CdMgSSe [P3m1], (11-20) face, 8.4 Å film by DFT-PBE => γ_surf 0.3 J/m2